First-principles data

ωB97M-V//ωB97X-D3(BJ) gives the gas-phase dissociation Al(vinyl)2⁻ → Al(vinyl)⁻ + C2H3 (remark: not checked against measurements) a dissociation energy at 0 K of 3.32 eV.
r²SCAN molecular dynamics predicts that the recoil ejection of SiH from the surface of Si(111), with one H on each top Si atom, then modified (added H: 1.7 per nm²) (COM kick to SiH along the outward normal, E_recoil = 9.896 eV, 3 Si-Si bonds to slab, group's Si at depth 1.50 Å from topmost atom, A_cell = 1.15 nm², T = 0 K, one run) has a kinetic energy of the SiH along the normal (at 97.69 fs) of 0.40 eV.
DFT (r2SCAN) gives SiO2 (P3121) (α-quartz structure, in tension along [2-1-10], other stresses relaxed) (remark: on a k-mesh that may miss the band edges) a computed band gap (at 12.5% tensile strain) of 5.91 eV, a computed band gap (at 15% tensile strain) of 5.67 eV, a computed band gap (at 17.5% tensile strain) of 5.37 eV, a computed band gap (at 20% tensile strain) of 5.04 eV, a computed band gap (at 22.5% tensile strain) of 4.68 eV and a computed band gap (at 25% tensile strain) of 4.29 eV.
LAK on r²SCAN geometries gives an In atom (bonded to 5 O; to 6 O without the defect; 3.80 Å from the defect) at interstitial H (charge +1; as a hydroxyl; nearest metals Zn at 2.6 Å, Zn at 2.6 Å, In at 2.8 Å, In at 2.9 Å and Ga at 3.2 Å) in amorphous InGaZnO4 with a low mass density of 5.24 g cm⁻³ (remark: such values missed their lab check, which had only other elements; a learned potential made the glass) a quadrupole coupling C_Q of ¹¹⁵In of 355 MHz.
rev-vdW-DF2 predicts that the dissociation of adsorbed SiH3I into adsorbed SiH2I and H on Cu(111) (remark: not checked against measurements) has a reaction energy (each species adsorbed separately) of -0.67 eV.
DFT (PBEsol) predicts that zinc blende AlN co-doped with 25% Mg and 25% Si on the cation sites (zero stress, one Al24Mg12Si12N48 special quasirandom structure (SQS)) (remark: not checked against measurements) has an energy relative to the wurtzite phase of 48.7 meV per formula unit.
rev-vdW-DF2 gives SiH(NMe2)3 adsorbed on TiN(111), with a full layer of O in the places of the next N (not dissociated, surface concentration 1.08E14 cm-2) (remark: not checked against measurements; an idealized termination; at best metastable, as a reacted form is lower in r2SCAN+rVV10; a bond of the surface opens) an adsorption energy (negative if bound) of -1.28 eV.
optB88-vdW//rev-vdW-DF2 gives B–O bond scission of BO* to B* + O* over Rh(111) (remark: the same calculation in rev-vdW-DF2 missed its lab check) an activation barrier from the adsorbed reactant of 2.32 eV.
transition-state theory on rev-vdW-DF2//r²SCAN+rVV10 predicts that the reaction Ru(tmm)(CO)3 → C7H5O3Ru* + H* (by C-H scission; Ru(tmm)(CO)3 = tricarbonyl(trimethylenemethane)ruthenium) at a full inhibitor layer of ethanol (bound by EtOH → C2H5O* + ½ H2; 5.7 per nm²) on clean Ru(0001) (A = 1.57 nm², P = 10 Pa) (remark: not checked against measurements; an unconfirmed saddle; assumes that the H is carried off; the inhibitors move aside, over an unknown barrier; with estimated vibrations) has a log10 of the net rate per site in s⁻¹, ignoring competing reactions (150 °C) of -11.9, a log10 of the net rate per site in s⁻¹, ignoring competing reactions (250 °C) of -9.9 and a log10 of the net rate per site in s⁻¹, ignoring competing reactions (350 °C) of -8.5.
rev-vdW-DF2 predicts that adsorbed cyclo[CH(SiI2)CHCHCHCH] on the Si-terminated TaSi2(10-12) surface (remark: some starts fell apart, so it may be short-lived) has a shortest bond from adsorbate Si to surface Ta of 2.64 Å, a shortest bond from adsorbate Si to surface Si of 2.86 Å, a shortest bond from adsorbate I to surface Ta of 3.05 Å, a shortest bond from adsorbate I to surface Si of 3.07 Å, a shortest bond from adsorbate C to surface Si of 1.94 Å and a shortest bond from adsorbate C to surface Ta of 2.77 Å.
DFT (r2SCAN) gives (103) cleavage of MoSi2 (I4/mmm) (C11b structure, cleaved between layers 2.00 Å apart, both surfaces terminated by Mo and Si) (remark: r2SCAN probably overstates the clean faces' magnetism) a rigid separation energy (at a rigid opening of 0.15 Å) of 0.193 J/m², a rigid separation energy (at a rigid opening of 0.3 Å) of 0.663 J/m², a rigid separation energy (at a rigid opening of 0.45 Å) of 1.275 J/m², a rigid separation energy (at a rigid opening of 0.53 Å) of 1.625 J/m², a rigid separation energy (at a rigid opening of 0.6 Å) of 1.932 J/m² and a rigid separation energy (at a rigid opening of 0.8 Å) of 2.754 J/m².
r²SCAN+rVV10//rev-vdW-DF2 predicts that surface decomposition of SiBr2Cl2* to SiBr2Cl* + Cl* on the Si termination of Mo5Si3(110) (remark: the same calculation in rev-vdW-DF2 missed its lab check) has an activation barrier from the adsorbed reactant of 0.61 eV and an energy of the transition state relative to the gas-phase reactant of 0.10 eV.
DFT (PBEsol) predicts that the band of the Si-N stretch of NH2 bonded to Si (mixed with the motion of the slab's own bonds; skeletal bend at Si bonded to four N; 9 modes per cell) on (0001)-oriented β-Si3N4 with 6.0 NH2 and 6.0 NH surface species per nm² (1.5 nm² supercell) has a mean length of the stretching bonds of 1.732 Å.
ωB97M-V//ωB97X-D3(BJ) predicts that the ion-pair process e⁻ + MoCl(CO)3 → [MoCl(CO)2]⁻ + [CO]⁺ + e⁻ (gas phase) (remark: not checked against measurements) has a thermochemical threshold energy at 0 K of 13.62 eV.
B2GP-PLYP-D3(BJ)//ωB97X-D3(BJ) gives gaseous ZrCl(OMe) (name: chloro(methoxo)zirconium) (remark: not checked against measurements) an anion vertical detachment energy of 1.07 eV.
DD-r²SCAN predicts that an interstitial N atom in monoclinic HfO2 (P2_1/c) (μ_tot(q = +2) = 1 μB, μ_tot(q = +1) = 0 μB) (remark: the host also self-traps holes; from an extrapolated curve; such barriers missed their lab check, and real ones can be far lower) has a classical capture barrier from the configuration-coordinate curves (hole capture at charge +1) of 0.07 eV.
ωB97M(2)//PBE0-D3(BJ) predicts that the gas-phase reaction SiEtCl3 → SiEtCl2 + Cl has a bond dissociation enthalpy at 298 K of 470.7 kJ/mol.
DFT (PBEsol) gives AlN (wurtzite), Zn content 16.7% and Ti content 16.7% of cation sites (film orientation (0001), +1% biaxial strain, Al32Zn8Ti8N48 simulation cell, one quasi-random structure) (remark: not checked against measurements) a static permittivity perpendicular to c (at fixed strain) of 10.77 and a static permittivity along c (at fixed strain) of 13.89.
r²SCAN on HSE06 geometries predicts that a defect pair of a B-on-C substitution and a B-on-C substitution in 4H-SiC (P6_3mc) (4H polytype, charge -1, spin 1/2, on the quasi-cubic site of C and the quasi-cubic site of C, about Cs symmetry, nucleus: Si with 2 C at 1.87 to 1.88 Å and 2 B at 1.96 Å, 1.96 Å from the atom with the most spin) has a net spin on the atom (in its Voronoi cell) of 0.093 electrons.
r²SCAN + a Boltzmann size-effect model gives SnNi3 (P6_3/mmc) (single-crystalline, specularity parameter p = 0, average over crystal orientations) (remark: not checked against measurements; its bulk resistivity comes from a calculation that missed its lab check) a square-wire resistivity at 295 K (5 nm wide) of 46.9 μΩ cm, a square-wire resistivity at 295 K (10 nm wide) of 30.3 μΩ cm, a square-wire resistivity at 295 K (20 nm wide) of 21.8 μΩ cm and a square-wire resistivity at 295 K (50 nm wide) of 16.7 μΩ cm.
scalar-relativistic r²SCAN predicts that an isolated pair of neutral B and Si atoms (lowest electronic state found, the interaction energy over the bare nuclei's repulsion) (remark: not checked against measurements) has a screening function (0.07 Å apart) of 0.634, a screening function (0.1 Å apart) of 0.539, a screening function (0.125 Å apart) of 0.474, a screening function (0.15 Å apart) of 0.420, a screening function (0.2 Å apart) of 0.341 and a screening function (0.25 Å apart) of 0.284.
harmonic transition-state theory on rev-vdW-DF2 gives the reaction Ti(CH3)2Cp2* → Ti(cyclo[CCHCHCHCH])(CH3)2(Cp)* + H* on Si-terminated C54-TiSi2(111) precovered with 17.6 Ti per nm² (1.82 nm² surface supercell) (remark: this method missed its lab check on clean surfaces' barriers; the program warned about an electronic state; it may split as it lands; the barrier may be too low, as DFT didn't follow the whole path; may be too fast, as any rise to the separated fragments isn't counted) a log10 of the forward rate constant in s⁻¹ (200 °C) of 13.0, a log10 of the forward rate constant in s⁻¹ (300 °C) of 13.1 and a log10 of the forward rate constant in s⁻¹ (400 °C) of 13.1.
PBEsol ΔSCF on r²SCAN+rVV10 geometries gives a surface Ga atom (bonded to 4 N; 2.6 Å below the surface's top heavy atom; one of 6 alike) of OH/H-terminated GaN(10-10) (one OH on each top-layer Ga, one H on each top-layer N) (remark: its lab check passed, but had no case like this; its calibration, in a metal, may not carry over) a core-level Ga 2p3/2 binding energy (from the vacuum level, calibrated to one measured line) of 1122.13 eV.
r²SCAN on r²SCAN+rVV10 geometries predicts that a Cl atom (bonded to Hf) of intact adsorbed HfCl4 on clean NiSi(010) (Pnma setting, b the shortest axis) (adsorption density 0.89 nm⁻²) (remark: the thin slab distorts; the surface is metastable, as it has a lower form) has a Bader charge of Cl (ground state) of -0.61 e, a Bader charge of Cl (with the core hole, counting its charge) of 0.04 e and an adsorbate's gain of Bader electrons with the core hole (which overstates the charge transfer) of 0.59.